DFT results

Q: What does r2SCAN with semicore states give for the 48 In atoms in amorphous In-Ga-Zn oxide (In:Ga:Zn = 4:1:1) (defect-free, quenched sample 3) (remark: such values missed their lab check, which had only other elements; a learned potential made the glass)?
A: The overall mean magnitude of the ¹¹⁵In NMR quadrupolar coupling C_Q is 225 MHz, the mean absolute ¹¹⁵In C_Q of the 17 InO5 sites is 264 MHz and the mean absolute ¹¹⁵In C_Q of the 29 InO6 sites is 202 MHz.